compound	symmetry	system	theory	remark	result	measured
LaIr2B2C	I4/mmm	(100) surface, 3.8 Å film	rev-vdW-DF2	-	work function 4.40 eV	-
Y2IrNi	Amm2	(010) surface, 7.7 Å film	r²SCAN	-	work function 3.23 eV	-
hexagonal Zr3PtCu2Al3	P-62m, No. 189	(10-10)-oriented surface, 17.0 Å thick film	HSE12s	-	density of states within about 0.2 eV of the Fermi energy 0.424 states/eV per atom	-
In2AlBSb4	Cm	(010) surface, 10.7 Å film	r²SCAN	-	average nearest-neighbour interatomic distance 2.508 angstrom; z_max − z_min of the slab's atomic positions 9.770 angstrom; closest atom–atom distance 2.256 angstrom	-
CuCdAlS3	Cm	neutral Al-on-Cu antisite, 36-atom cell	PBEsol	-	mean outward NN displacement Δr around the defect 0.005 angstrom; maximum host-atom displacement 0.124 angstrom	-
In3SeF7	-	Br incorporated on the F sublattice (Br_F) (site 1 of 3) in a sheet, sublattice concentration 1/21	HSE06	doubtful	conduction band minimum below the vacuum level 3.88 eV	-
orthorhombic LaAlO3 (lanthanum aluminium oxide)	Imma, No. 74	-	vdW-DF-cx	-	me* 0.61 mₑ	-
orthorhombic PdAl2	Pnma, No. 62	Cd incorporated on the Al sublattice (Cd_Al) (10-fold site), sublattice concentration 1/16	r²SCAN	-	density of states within about 0.4 eV of the Fermi energy 0.158 states/eV per atom	-
CaYPd4Al2	P-6m2	(11-20) surface, 6.5 Å film	PBEsol	-	density of states within about 0.2 eV of the Fermi energy 0.532 states/eV per atom	-
α-diiron trioxide	R-3c, No. 167	-	PBEsol	doubtful: the run may have ended in a false, metastable or unconverged electronic or spin state	largest on-site spin moment 0.893 μB	ordered moment = 4.9 μB (α, for Fe, 4.2 K)
monoclinic ZrTiAu6	C2/m, No. 12	Hf incorporated on the Zr sublattice (Hf_Zr), sublattice concentration 1/4	PET-OMAD-S (machine-learned potential)	-	substitution energy 0.11 eV	-
tetragonal Rh2CoAl3	P4/mmm, No. 123	-	HSE06	doubtful: it includes the strain energy of another functional's geometry	enthalpy of formation -1.09 eV atom⁻¹	-